PET-OMAD-S+D3(BJ) (machine-learned potential) predicts that ordered WS$_{0.75}$Se$_{1.25}$ (space group P3m1, no. 156) (P3m1 order with 25% unlike pairs) has an energy relative to the P3m1 ordering with 30% unlike pairs of 3.318 meV/atom.